Computed values

Cu substituting for Si at the Σ5 (001) twist grain boundary in diamond-cubic Si, substituting on the most open Si site, charge 0, one solute atom per 1.48 nm²
functional: DFT (r2SCAN)
remark: not checked against measurements
segregation energy ΔE_seg from a bulk Si substitutional site (negative if bound): -0.86 eV